gaseous AlF(OH)⁺, singlet, cation of: fluoro(hydroxo)aluminium by ωB97X-D3(BJ) → zero-point energy 0.410 eV, lowest harmonic wavenumber 86 cm-1, highest harmonic wavenumber 3973 cm-1
gaseous WF2(NH2)⁻, triplet, anion of: amidodifluorotungsten by ωB97X-D3(BJ) → zero-point energy 0.764 eV, lowest harmonic wavenumber 128 cm-1, highest harmonic wavenumber 3607 cm-1
gaseous ZrCl4(OMe2)⁺, doublet, cation of: tetrachloro(dimethyl ether)zirconium by ωB97X-D3(BJ) → zero-point energy 2.381 eV
gaseous AsHEt, name: ethylhydridoarsenic by ωB97X-D3(BJ) → zero-point energy 1.975 eV
gaseous SiCl(NHMe), name: chloro(methylamido)silicon by ωB97X-D3(BJ) → zero-point energy 1.551 eV, lowest harmonic wavenumber 160 cm-1, highest harmonic wavenumber 3611 cm-1
gaseous BF2(OH2)⁺, singlet, cation of: aquadifluoroboron by ωB97X-D3(BJ) → zero-point energy 0.984 eV, lowest harmonic wavenumber 335 cm-1, highest harmonic wavenumber 3738 cm-1
gaseous PtOCl⁻, triplet, anion of: chlorooxoplatinum by ωB97X-D3(BJ) → zero-point energy 0.091 eV
gaseous AsH2(NMe2), name: (dimethylamino)arsine by ωB97X-D3(BJ) → zero-point energy 2.695 eV
gaseous SiCl3(OPh)⁻, doublet, anion of: trichloro(phenoxy)silane by ωB97X-D3(BJ) → zero-point energy 2.720 eV
gaseous PH(NHMe)2⁺, doublet, cation of: bis(methylamino)phosphine by ωB97X-D3(BJ) → zero-point energy 3.274 eV
gaseous InHBr2⁻, doublet, anion of: dibromohydridoindium by ωB97X-D3(BJ) → zero-point energy 0.181 eV
gaseous CF3CH=CF2⁺, doublet, cation of: 1,1,3,3,3-pentafluoropropene by ωB97X-D3(BJ) → zero-point energy 1.143 eV
gaseous ReOF5, name: pentafluorooxorhenium by ωB97X-D3(BJ) → zero-point energy 0.436 eV, lowest harmonic wavenumber 124 cm-1, highest harmonic wavenumber 1119 cm-1
gaseous [(TaCl5)2]⁺, doublet, cation of: tantalum pentachloride dimer by ωB97X-D3(BJ) → zero-point energy 0.410 eV
gaseous GeMeBr3⁻, doublet, anion of: tribromo(methyl)germane by ωB97X-D3(BJ) → zero-point energy 1.057 eV, lowest harmonic wavenumber 25 cm-1, highest harmonic wavenumber 3177 cm-1
gaseous YH(vinyl)2⁺, doublet, rearranged, cation of: hydridodivinylyttrium by ωB97X-D3(BJ) → zero-point energy 2.491 eV